| formula | space group | system | method | remark | result |
|---|---|---|---|---|---|
| LaLu3S4F4 | Imm2 | - | DD-PBE0+SOC | - | calculated E_gap 3.47 eV |
| ScGaAlN3 | Imm2 | uniaxial strain ∥ [010]: +0.75% | HSE06 | - | calculated E_gap 2.97 eV |
| Ti2MoRu | Fm-3m | - | PBEsol | - | elastic tensor component C44 57.29 GPa; ν (Hill average) 0.344; longitudinal wave velocity of the polycrystalline aggregate 6.077 km/s; transverse wave speed c_T in a polycrystalline solid 2.966 km/s; elastic Debye temperature θ_D 405.4 K |
| A15 V3Pt | - | - | BLYP | without LO-TO splitting | ω_max(Γ) 245 cm^-1 |
| niobium(IV) sulfide (NbS2) | C2/m | - | TASK | - | near-Fermi-level density of states (DOS, window half-width ≈ 0.4 eV) 0.497 states/eV per atom |
| Pb2GeTe2F2 | P-4m2 | at the lattice parameters of Ba2GeTe2F2 | HSE06 | - | calculated E_gap 0.71 eV |
| TlAgTe | P-6m2 | - | PBEsol | - | K_0 37 GPa |
| CsRbAgSb | P21/m | - | r2SCAN+rVV10 | doubtful | average electron effective mass 0.43 m₀ |
| Cs2PbBr2ClI | I4mm | - | PBEsol | - | one-third of the trace of the high-frequency dielectric tensor 3.788; polarization-averaged long-wavelength refractive index 1.946 |
| RbLiZnS2 | C2/c | - | r2SCAN | without LO-TO splitting | ω_max(Γ) 365 cm^-1 |
| zincblende nickel mononitride | - | at the lattice parameters of MnN | r2SCAN | - | nearest-neighbor distance averaged over all atoms 1.832 Å; mean Ni-site bond distance (CN = 4) 1.832 Å |
| Pb3CdTe4 | Pmmm | +2% biaxial strain parallel to (001) | r2SCAN | - | maximum first-shell Cd–neighbour separation r_max 3.303 Å; strain along the (001) plane normal -1.301 % |
| RuNi2Ge3 | P4/mmm | - | PBEsol | - | E_form -0.17 eV per atom |
| Zn2CdHgS3Se | Amm2 | +1.5% biaxial strain in the (100) plane | ωB97X | - | calculated minimum direct band gap 5.873 eV; E(ε) − E(0) 3.117 meV/atom; mean in-plane normal stress in the tension-positive convention 1.786 GPa |
| Nb3Mo5 | Cmmm | - | rev-vdW-DF2 | - | mean atomic volume 16.3 Å3/atom |
| ZnGaAlSe3Te | P1 | - | PBEsol | - | wavenumber of the lowest-lying optical phonon at the Brillouin zone centre (negative if imaginary) 70.29 cm^-1; one-third of the trace of the high-frequency dielectric tensor 7.923; polarization-averaged long-wavelength refractive index 2.815 |
| LaSc3S4 | Pm-3m | -0.75% biaxial strain parallel to (001) | MS2 | - | near-Fermi-level density of states (DOS, window half-width ≈ 0.2 eV) 0.552 states/eV per atom |
| CsNdS2 | P63/mmc | - | PBEsol+U | - | mean atomic volume 29.9 Å3/atom |
| Ta3Mo2 | R-3m | - | r2SCAN | - | mass per unit volume 14.41 g cm⁻³; nearest-neighbor distance averaged over all atoms 2.751 Å; cell length a 4.530 Å; length of lattice vector c 14.29 Å; mean Ta-site bond distance (CN = 14) 2.990 Å |
| AlBAs2 | P-4m2 | -2% biaxial strain parallel to (100) | PET-OMAD-S (machine-learned potential) | - | mean atomic volume 17.5 Å3/atom |
| ZrFeIrIn | F-43m | - | PET-OMat-S (machine-learned potential) | - | K_0 153 GPa |
| V2GaC MAX phase | - | uniaxial strain ∥ [11-20]: +1.2% | HSE06 | - | near-Fermi-level density of states (DOS, window half-width ≈ 0.2 eV) 0.418 states/eV per atom; E(ε) − E(0) 1.745 meV/atom; σ (uniaxial, tension positive) 3.917 GPa |
| Rh2CuGa | Fm-3m | - | PBEsol | - | mean atomic volume 12.9 Å3/atom |
| SrPtAs2 | P2/m | - | HISS | - | elastic Debye temperature θ_D 242.4 K |